First-principles data

When RaBaNb2O7 [Cmc2_1, #36] is calculated with r²SCAN, the magnetization M is 0.00 Bohr magnetons per atom.